Computed values

When one He atom in organosilicate glass (SiCOH) with one methyl group to each Si (modelled as Si22C22O33H66) (at one cell's bottleneck, centred 1.49 Å from the nearest atom of the undisturbed glass, closest contact He to H 2.26 Å) is calculated with transition-state theory on r²SCAN+rVV10 (remark: not checked against measurements; the glass is a bond-switching model; uncertain by an order of magnitude or more; a real film may be far more permeable), the log10 of the permeability in mol/(m s Pa) (that cell's, dilute gas, 25 °C) is -16.4, the log10 of the permeability in mol/(m s Pa) (that cell's, dilute gas, 200 °C) is -15.1 and the log10 of the permeability in mol/(m s Pa) (that cell's, dilute gas, 400 °C) is -14.5. We ran transition-state theory on PBE0-D3(BJ) on r²SCAN+rVV10 geometries on one NO molecule in borophosphosilicate glass with three B and two P to 14 Si (modelled as Si28B6P4O75) (remark: not checked against measurements; the glass is a bond-switching model; the search can miss sites where the gas takes an electron or reacts; uncertain by an order of magnitude or more; a real film may be far more permeable) and found that its log10 of the permeability in mol/(m s Pa) (dilute gas, 25 °C, median over 5 cells) is -27.5, its log10 of the permeability in mol/(m s Pa) (dilute gas, 200 °C, median over 5 cells) is -22.9, its log10 of the permeability in mol/(m s Pa) (dilute gas, 400 °C, median over 5 cells) is -20.5 and its log10 of the permeability in mol/(m s Pa) (dilute gas, 900 °C, median over 5 cells) is -17.9. When one H2 molecule in methylated silica glass (SiCOH) with three Si atoms for every two methyl groups (simulation cell Si27C18O45H54) (closest guest–host pair H···H at 2.34 Å, in one cell's bottleneck centred 1.9 Å from the nearest atom of the glass without the guest) is calculated with transition-state theory on r²SCAN+rVV10 (remark: not checked against measurements; the glass is a bond-switching model; uncertain by an order of magnitude or more; a real film may be far more permeable), the log10 of the permeability in mol/(m s Pa) (that cell's, dilute gas, 25 °C) is -13.7, the log10 of the permeability in mol/(m s Pa) (that cell's, dilute gas, 200 °C) is -13.1 and the log10 of the permeability in mol/(m s Pa) (that cell's, dilute gas, 400 °C) is -12.8. We ran transition-state theory on r²SCAN on r²SCAN+rVV10 geometries on one CO molecule in hydrogen-free a-SiOC containing 9 at.% carbon (Si42C10O64 cell) (remark: not checked against measurements; the glass is a bond-switching model; for the intact gas, which may also react with the glass; uncertain by an order of magnitude or more; a real film may be far more permeable) and found that its log10 of the permeability in mol/(m s Pa) (dilute gas, 25 °C, median over 5 cells) is -28.6, its log10 of the permeability in mol/(m s Pa) (dilute gas, 200 °C, median over 5 cells) is -23.7, its log10 of the permeability in mol/(m s Pa) (dilute gas, 400 °C, median over 5 cells) is -21.2 and its log10 of the permeability in mol/(m s Pa) (dilute gas, 900 °C, median over 5 cells) is -18.5.